DFT results

At the MS0 level, MgCrIn5 [P4/mmm] shows a density of electronic states g(E) within roughly 0.4 eV on either side of the Fermi level of 0.423 states/eV per atom and a highest spin magnetic moment among all atomic sites of 3.601 Bohr magnetons.
According to BEEF-vdW, the neutral F self-interstitial in Cs2IrFCl5 [I4mm] (36 atoms per supercell) has a density of electronic states g(E) within roughly 0.4 eV on either side of the Fermi level of 0.548 states/eV per atom, a DOS spin polarization near E_F of -38.11 %, a total spin moment m_s of the cell of 2.996 Bohr magnetons and a highest spin magnetic moment among all atomic sites of 0.696 Bohr magnetons.
According to HSE06, Ca2Ni3CuSi2 [P3m1] has a density of electronic states g(E) within roughly 0.4 eV on either side of the Fermi level of 0.378 states/eV per atom.
At the HSEsol level, BaHfAs2 [P63/mmc] shows a density of electronic states g(E) within roughly 0.4 eV on either side of the Fermi level of 0.104 states/eV per atom.